Fe₃CoNi₈ [#10] | LDA | formation energy: -0.1 eV per atom